Crystal, Case, Functional, Remark, Result
amorphous ternary oxide containing indium and zinc in a mole ratio of 1 to 3, "O atom (bonded to 2 In and 2 Zn; to 3 In and 2 Zn without the defect; 2.79 Å from the defect) at an O vacancy with one H 3.4 Å away (charge -1; as H on metal; the missing O was bonded to 3 In and 1 Zn; the metals nearest to the vacant site are In at 1.7 Å, Zn at 2.0 Å, Zn at 2.2 Å, Zn at 2.7 Å and Zn at 3.0 Å)", LAK on r2SCAN geometries, "such values missed their lab check; a learned potential made the glass; it may ionize in a larger cell; metals trap two of the electrons, and in HSE06 such forms are almost never as stable as charge +1", ¹⁷O C_Q 2.69 MHz
amorphous ternary oxide containing indium and gallium in a mole ratio of 1 to 5, "O atom (neighbours Ga at 1.90 Å (which has 5 O), Ga at 1.91 Å (4 O), Ga at 1.92 Å (3 O); 2.62 Å from the defect) at an O vacancy holding one H (charge +1; as H on metal; the missing O was bonded to 1 In and 2 Ga; nearest metals Ga at 1.8 Å, In at 2.3 Å, Ga at 3.0 Å, Ga at 3.6 Å and Ga at 3.7 Å)", r2SCAN meta-GGA, such values missed their lab check; a learned potential made the glass; includes a lasting rearrangement of the glass, ¹⁷O C_Q 5.27 MHz; quadrupolar asymmetry 0.52
amorphous ternary oxide containing indium and gallium in a mole ratio of 1 to 1, "O atom (bonded to 1 In and 2 Ga at 1.88 to 2.27 Å), quenched structure 7, no defects", r2SCAN with semicore states, such values missed their lab check; a learned potential made the glass, ¹⁷O C_Q 6.71 MHz
amorphous ternary oxide containing indium and zinc in a mole ratio of 2 to 1, "O atom (bonded to 3 In and 1 Zn; 2.79 Å from the defect) at an O vacancy (charge +2; the missing O was bonded to 4 In; nearest metals In at 2.1 Å, In at 2.3 Å, In at 2.5 Å, In at 2.6 Å and In at 3.3 Å)", HSE06 on r2SCAN geometries, such values missed their lab check; a learned potential made the glass, ¹⁷O C_Q 3.04 MHz
amorphous InGaZnO4 quenched at 3 K/ps, "O atom (bonded to 3 In and 1 Ga; 3.21 Å from the defect) at an O vacancy (charge +2; the missing O was bonded to 2 In and 1 Ga; nearest metals In at 2.0 Å, Ga at 2.1 Å, Ga at 2.5 Å, In at 2.7 Å and Ga at 3.3 Å)", HSE06 on r2SCAN geometries, "such values missed their lab check; a learned potential made the glass; the sign means little, as η is near 1", ¹⁷O C_Q -1.76 MHz
a-In–Ga–Zn–O with cation ratio In:Ga:Zn = 4:1:1, "O atom (bonded to 3 In; 3.11 Å from the defect) at an O vacancy (charge 0; the missing O was bonded to 2 In and 1 Ga; nearest metals In at 1.3 Å, In at 1.9 Å, Ga at 2.6 Å, Zn at 3.1 Å and In at 3.9 Å)", r2SCAN meta-GGA, such values missed their lab check; a learned potential made the glass, ¹⁷O C_Q 4.74 MHz; quadrupolar asymmetry 0.57
amorphous In-Ga-Zn oxide (In:Ga:Zn = 2:1:1), "O atom (bonded to 1 In and 2 Ga; 3.30 Å from the defect) at an O vacancy with one H 2.6 Å away (charge -1; as H on metal; the missing O was bonded to 3 In; the metals nearest to the vacant site are In at 1.7 Å, In at 1.8 Å, In at 2.3 Å, In at 3.1 Å and Ga at 3.4 Å)", HSE06 on r2SCAN geometries, "such values missed their lab check; a learned potential made the glass; it may ionize in a larger cell; metals trap two of the electrons, and in HSE06 such forms are almost never as stable as charge +1", ¹⁷O C_Q 4.73 MHz
a-In–Ga–Zn–O with cation ratio In:Ga:Zn = 5:1:3, "O atom (of a hydroxyl; neighbours In at 2.19 Å (which has 6 O), In at 2.32 Å (5 O), In at 2.41 Å (6 O); H at 0.985 Å; 0.98 Å from the defect) at two interstitial H from a split H2 (charge 0; as one H on metal and a hydroxyl; the metals nearest to either H are Zn at 1.7 Å, Zn at 2.0 Å, In at 2.5 Å, In at 2.6 Å and In at 2.6 Å)", HSE06 on r2SCAN geometries, such values missed their lab check; a learned potential made the glass, ¹⁷O C_Q -4.81 MHz; quadrupolar asymmetry 0.41
amorphous ternary oxide containing gallium and zinc in a mole ratio of 1 to 1, "O atom (bonded to 3 Ga; 2.84 Å from the defect) at interstitial H (charge -1; as a hydroxyl; nearest metals Zn at 2.4 Å, Ga at 2.5 Å, Ga at 2.6 Å, Zn at 2.6 Å and Ga at 2.9 Å)", LAK on r2SCAN geometries, such values missed their lab check; a learned potential made the glass; metals trap two of the electrons, ¹⁷O C_Q 5.64 MHz
amorphous ternary oxide containing indium and zinc in a mole ratio of 1 to 5, "O atom (bonded to 1 In and 3 Zn; 3.78 Å from the defect) at interstitial H (charge +1; as a hydroxyl; nearest metals Zn at 2.3 Å, Zn at 2.4 Å, Zn at 2.5 Å, Zn at 2.6 Å and Zn at 3.1 Å)", HSE06 on r2SCAN geometries, such values missed their lab check; a learned potential made the glass, ¹⁷O C_Q 1.65 MHz
amorphous In-Ga-Zn oxide (In:Ga:Zn = 3:2:1), "O atom (bonded to 2 In and 1 Ga at 1.87 to 2.12 Å), defect-free, quenched sample 7", r2SCAN with semicore states, such values missed their lab check; a learned potential made the glass, ¹⁷O C_Q 5.21 MHz
amorphous ternary oxide containing gallium and zinc in a mole ratio of 5 to 1, "O atom (bonded to 3 Ga; 3.59 Å from the defect) at interstitial H (charge -1; as a hydroxyl; nearest metals Ga at 2.4 Å, Ga at 2.5 Å, Zn at 2.8 Å, Ga at 2.9 Å and Ga at 3.0 Å)", r2SCAN meta-GGA, such values missed their lab check; a learned potential made the glass; metals trap two of the electrons; includes a lasting rearrangement of the glass, ¹⁷O C_Q 5.66 MHz; quadrupolar asymmetry 0.64